Computed values

Compound & Space group & Method & Average nearest-neighbor distance at the 6-coordinate Sn site [angstrom] \\
\hline
Sn₃HfO₈ & P2/m & PBE & 2.095 \\